reaction Mo(C6H6)2* → Mo(cyclo[CCHCHCHCHCH])(C6H6)* + H* on Si-terminated hexagonal MoSi2(10-11) / optB88-vdW//rev-vdW-DF2 (remark: the same calculation in rev-vdW-DF2 missed its lab check) / E_a,app (from the gas-phase reactant) -0.09 eV
reaction Mo(CH2CHCH2)Cp(CO)2* → MoCp(CO)2* + CH2CHCH2* on Mo(110) precovered with 4.6 O per nm², 1.75 nm² of surface per periodic cell / RPBE//rev-vdW-DF2 (remark: any barrier to entering the layer is left out) / E_a,app (from the gas-phase reactant) -1.34 eV
reaction Cu(hfac)(cod)* → Cu(cod)* + hfac* on Al-terminated θ-CuAl2(001) precovered with 3.8 CH3 per nm², 1.83 nm² cell, cod: 1,5-cyclooctadiene, hfac: hexafluoroacetylacetonate / r2SCAN+rVV10//rev-vdW-DF2 (remark: the same calculation in rev-vdW-DF2 missed its lab check on clean surfaces' barriers; the surface itself rearranges; the search may have missed a lower arrangement of the layer) / E_a,app (from the gas-phase reactant) -3.06 eV
reaction CH4* → CH3* + H* on Ru/Si-terminated CsCl-type RuSi(110) precovered with 8.2 CH3 per nm², 0.97 nm² of surface per periodic cell / RPBE//rev-vdW-DF2 (remark: the barrier may be too high, as the path starts above the reactants' lowest state; the surface itself rearranges; the layer rearranges into a higher form than its reference, and a lower one may exist) / E_a,app (from the gas-phase reactant) 2.74 eV / ΔΔE_TS (covered − clean, each vs. gas phase) 1.35 eV
decomposition of surface-bound SiH₂F₂ to surface-bound SiHF₂ and H on Si-terminated ZrSi₂(021) (c < a < b) / RPBE//rev-vdW-DF2 (remark: DFT didn't follow the whole path) / E_a,app (from the gas-phase reactant) 0.44 eV
reaction Ru(Me-amd)2(CO)2* → Ru(Me-amd)(CO)2* + Me-amd* on Ru(10-15) precovered with 5.9 CO per nm², 1.69 nm² cell, Me-amd: N,N'-dimethylacetamidinate / optB88-vdW//rev-vdW-DF2 (remark: the same calculation in rev-vdW-DF2 missed its lab check on clean surfaces' barriers; any barrier to entering the layer is left out) / E_a,app (from the gas-phase reactant) -4.77 eV
the reaction Al(iPr-amd)(C2H5)2* → Al(C2H5)2* + iPr-amd* on Al-terminated NiAl(100), iPr-amd: N,N'-diisopropylacetamidinate / rev-vdW-DF2 (remark: this method missed its lab check) / E_a,app (from the gas-phase reactant) -1.71 eV
splitting of surface-bound H₂O into surface-bound OH and H on the iridium (211) surface already carrying 1.6 cyclopentadienyl ligands per square nanometer, 1.82 nm² of surface per periodic cell / r2SCAN+rVV10//rev-vdW-DF2 (remark: the same calculation in rev-vdW-DF2 missed its lab check on clean surfaces' barriers; any barrier to entering the layer is left out) / E_a,app (from the gas-phase reactant) -0.19 eV
reaction AlCpI2* → AlI2* + (Cp)* on Al/Rh-terminated RhAl(110) / rev-vdW-DF2 (remark: this method missed its lab check; the barrier may be far too high, as the path may not begin at the reactant's lowest pose; only an estimate, as no saddle converged) / E_a,app (from the gas-phase reactant) -2.84 eV
the reaction O2* → 2 O* on Rh(211) precovered with 2.8 CH2CHCH2 per nm², 1.07 nm² cell / optB88-vdW//rev-vdW-DF2 (remark: the same calculation in rev-vdW-DF2 missed its lab check on clean surfaces' barriers; any barrier to entering the layer is left out) / E_a,app (from the gas-phase reactant) -1.76 eV
the reaction CoCp(CO)2* → Co(cyclo[CCHCHCHCH])(CO)2* + H* on Co/Si-terminated CoSi(100) precovered with 2.6 N(CH3)2 per nm², 1.56 nm² cell / optB88-vdW//rev-vdW-DF2 (remark: the same calculation in rev-vdW-DF2 missed its lab check on clean surfaces' barriers) / E_a,app (from the gas-phase reactant) -1.58 eV / ΔΔE_TS (covered − clean, each vs. gas phase) 0.45 eV
the reaction SiCl4* → SiCl3* + Cl* on Si-terminated TaSi2(10-12) precovered with 17.7 Ta per nm², 1.53 nm² cell / r2SCAN+rVV10//rev-vdW-DF2 (remark: the same calculation in rev-vdW-DF2 missed its lab check on clean surfaces' barriers; the layer has a lower arrangement that the search missed; the surface itself rearranges; the path may rise further; only an estimate, as no saddle converged; further bonds break past the saddle) / E_a,app (from the gas-phase reactant) -0.91 eV
reaction Co(iPr-dad)2* → Co(iPr-dad)* + iPr-dad* on Co/Si-terminated CoSi2(110), iPr-dad: 1,4-diisopropyl-1,4-diazabutadiene / RPBE//rev-vdW-DF2 / E_a,app (from the gas-phase reactant) 1.99 eV
reaction SiHCl₃* → SiHCl₂* + Cl* on Si-terminated NbSi₂(101̄2) precovered with 9.1 Cl per nm², 1.53 nm² of surface per periodic cell / RPBE//rev-vdW-DF2 (remark: the layer has a lower arrangement that the search missed; the surface itself rearranges; counts from the reactant's rearranged layer; the top may be too high, as its layer is in a higher form than the reactant's; the search may have missed a lower arrangement of the layer; may include a further rebuilding of the surface) / E_a,app (from the gas-phase reactant) 3.61 eV
Co(CO)₄* → Co(CO)₃* + CO* on CH₃CH(CH₂)CH₃-precovered (2.2 nm⁻²) Al/Co-terminated CoAl(110), 0.91 nm² of surface per periodic cell / rev-vdW-DF2 (remark: this method missed its lab check on clean surfaces' barriers) / E_a,app (from the gas-phase reactant) -4.13 eV
the reaction RhCl3* → RhCl2* + Cl* on Si-terminated MnP-type RhSi(011) (axes b < a < c) precovered with 12.6 Si per nm², 1.58 nm² cell / r2SCAN+rVV10//rev-vdW-DF2 (remark: the same calculation in rev-vdW-DF2 missed its lab check on clean surfaces' barriers; the surface itself rearranges; the layer rearranges into a higher form than its reference, and a lower one may exist; the search may have missed a lower arrangement of the layer; only an estimate, as no saddle converged) / E_a,app (from the gas-phase reactant) -5.92 eV